DFT results

DFT-r2SCAN gives barium divanadate (space group P1̄) a rms displacement at 298 K (Ba, a) of 0.098 Å, a rms displacement at 298 K (Ba, b) of 0.116 Å, a rms displacement at 298 K (Ba, c) of 0.106 Å, a rms displacement at 298 K (V, a) of 0.087 Å, a rms displacement at 298 K (V, b) of 0.091 Å and a rms displacement at 298 K (V, c) of 0.091 Å. DFT-r2SCAN predicts that TlAs2O6 (space group P-31m) has a rms displacement at 298 K (Tl, c) of 0.108 Å, a rms displacement at 298 K (Tl, perpendicular to c) of 0.120 Å, a rms displacement at 298 K (As, c) of 0.081 Å, a rms displacement at 298 K (As, perpendicular to c) of 0.059 Å, a rms displacement at 298 K (O, c) of 0.091 Å and a rms displacement at 298 K (O, perpendicular to c) of 0.076 Å. r2SCAN+U gives V₂Ca₃Si₃O₁₂ (space group P1̄) a rms displacement at 298 K (Si, a) of 0.057 Å, a rms displacement at 298 K (Si, b) of 0.057 Å, a rms displacement at 298 K (Si, c) of 0.057 Å, a rms displacement at 298 K (O, a) of 0.071 Å, a rms displacement at 298 K (O, b) of 0.071 Å and a rms displacement at 298 K (O, c) of 0.071 Å. DFT-r2SCAN gives mercuric molybdate (space group C2/c) a rms displacement at 298 K (Hg, a) of 0.079 Å, a rms displacement at 298 K (Hg, b) of 0.112 Å, a rms displacement at 298 K (Hg, c) of 0.100 Å, a rms displacement at 298 K (Mo, a) of 0.081 Å, a rms displacement at 298 K (Mo, b) of 0.086 Å and a rms displacement at 298 K (Mo, c) of 0.078 Å. r2SCAN+rVV10 gives ZnCaSrSbAs (space group Cmc2₁) a rms displacement at 298 K (As, a) of 0.087 Å, a rms displacement at 298 K (As, b) of 0.096 Å and a rms displacement at 298 K (As, c) of 0.119 Å. r2SCAN+U predicts that Sr2ScMoO6 (space group P21/c) has a rms displacement at 298 K (Sr, a) of 0.086 Å, a rms displacement at 298 K (Sr, b) of 0.091 Å, a rms displacement at 298 K (Sr, c) of 0.084 Å, a rms displacement at 298 K (Sc, a) of 0.061 Å, a rms displacement at 298 K (Sc, b) of 0.062 Å and a rms displacement at 298 K (Sc, c) of 0.061 Å. DFT-r2SCAN gives Cu₂BiYO₂S₂ (space group P4mm) a rms displacement at 298 K (Y, c) of 0.083 Å, a rms displacement at 298 K (Y, perpendicular to c) of 0.076 Å, a rms displacement at 298 K (Bi, c) of 0.081 Å, a rms displacement at 298 K (Bi, perpendicular to c) of 0.081 Å, a rms displacement at 298 K (Cu, c) of 0.142 Å and a rms displacement at 298 K (Cu, perpendicular to c) of 0.143 Å. r2SCAN+rVV10 predicts that Ag₂N₄H₁₂SO₄ (space group P4̄2₁c) has a rms displacement at 298 K (H, c) of 0.201 Å, a rms displacement at 298 K (H, perpendicular to c) of 0.212 Å, a rms displacement at 298 K (S, c) of 0.110 Å and a rms displacement at 298 K (S, perpendicular to c) of 0.139 Å. r2SCAN+rVV10 gives Ga₄MnZnSe₈ (space group P4̄) a rms displacement at 298 K (Zn, c) of 0.117 Å, a rms displacement at 298 K (Zn, perpendicular to c) of 0.110 Å, a rms displacement at 298 K (Mn, c) of 0.121 Å, a rms displacement at 298 K (Mn, perpendicular to c) of 0.112 Å, a rms displacement at 298 K (Ga, c) of 0.099 Å and a rms displacement at 298 K (Ga, perpendicular to c) of 0.104 Å. r2SCAN+rVV10 gives In₂BiLaTe₄ (space group P2/m) a rms displacement at 298 K (La, a) of 0.121 Å, a rms displacement at 298 K (La, b) of 0.098 Å, a rms displacement at 298 K (La, c) of 0.131 Å, a rms displacement at 298 K (Bi, a) of 0.157 Å, a rms displacement at 298 K (Bi, b) of 0.140 Å and a rms displacement at 298 K (Bi, c) of 0.166 Å. DFT-r2SCAN gives In₂Ba₃O₆ (space group I4/mmm) a rms displacement at 298 K (Ba, c) of 0.082 Å, a rms displacement at 298 K (Ba, perpendicular to c) of 0.093 Å, a rms displacement at 298 K (In, c) of 0.075 Å, a rms displacement at 298 K (In, perpendicular to c) of 0.069 Å, a rms displacement at 298 K (O, c) of 0.121 Å and a rms displacement at 298 K (O, perpendicular to c) of 0.115 Å. DFT-r2SCAN gives Ga₂Se₂S (space group Cc) a rms displacement at 298 K (S, a) of 0.101 Å, a rms displacement at 298 K (S, b) of 0.116 Å and a rms displacement at 298 K (S, c) of 0.096 Å. DFT-r2SCAN predicts that Ti₂Na₂As₂O (space group I4/mmm) has a rms displacement at 298 K (Na, c) of 0.123 Å, a rms displacement at 298 K (Na, perpendicular to c) of 0.129 Å, a rms displacement at 298 K (Ti, c) of 0.093 Å, a rms displacement at 298 K (Ti, perpendicular to c) of 0.079 Å, a rms displacement at 298 K (As, c) of 0.084 Å and a rms displacement at 298 K (As, perpendicular to c) of 0.085 Å. r2SCAN+rVV10 gives BiZnCa₂As (space group P2₁/m) a rms displacement at 298 K (Bi, a) of 0.125 Å, a rms displacement at 298 K (Bi, b) of 0.098 Å, a rms displacement at 298 K (Bi, c) of 0.129 Å, a rms displacement at 298 K (As, a) of 0.114 Å, a rms displacement at 298 K (As, b) of 0.101 Å and a rms displacement at 298 K (As, c) of 0.120 Å. DFT-r2SCAN predicts that Sr₂TiO₉P₂ (space group Cc) has a rms displacement at 298 K (P, a) of 0.068 Å, a rms displacement at 298 K (P, b) of 0.064 Å, a rms displacement at 298 K (P, c) of 0.068 Å, a rms displacement at 298 K (O, a) of 0.093 Å, a rms displacement at 298 K (O, b) of 0.087 Å and a rms displacement at 298 K (O, c) of 0.095 Å. DFT-r2SCAN predicts that Pt₄BaAs₆ (space group C2/c) has a rms displacement at 298 K (Ba, a) of 0.075 Å, a rms displacement at 298 K (Ba, b) of 0.098 Å, a rms displacement at 298 K (Ba, c) of 0.109 Å, a rms displacement at 298 K (Pt, a) of 0.066 Å, a rms displacement at 298 K (Pt, b) of 0.064 Å and a rms displacement at 298 K (Pt, c) of 0.065 Å.